TiHfBiLiO6 [R3, rhombohedral] by LDA → reciprocal of the direction-averaged inverse hole effective mass 2.096 m_e